Calculated properties

Compound; Symmetry; Functional; Remark; E_f [eV/atom]; lab value
TiCu3Ga4; P4/mmm; rVV10; doubtful: it includes the strain energy of another functional's geometry; -0.1; -
In2Al5P7; No. 119; r²SCAN+D4; doubtful: it includes the strain energy of another functional's geometry; -0.6; -
Zr2TiS3H3I3; Cm; HSE06+D3(BJ); -; -1.3; -
Ti3Cr2Si2C7; No. 160; r²SCAN+rVV10; doubtful: it includes the strain energy of another functional's geometry; -0.1; -
Al2Si2O7; C2/m; AM05; -; -2.9; Al2Si2O7 (metakaolinite): formation enthalpy = -792.7 kcal/mol (298 K)
Ta2WCN2; No. 6; MS-PBEl; -; -0.5; -
Ag2CdGeS2Te2; No. 42; r²SCAN+SOC; -; -0.3; -
Sr2MgWO6; No. 2; PBEsol; -; -2.8; -
La2GaCoO6; No. 148; LAK; doubtful: it includes the strain energy of another functional's geometry; -2.9; -
Y4Se3SCl4; No. 42; MACE-MPA-0+D3(BJ) (machine-learned potential); -; -2.2; -
Ag2HgZrSTe3; Cm; r2SCAN; -; -0.5; -
YSc2AlN4; No. 47; PBEsol; -; -1.7; -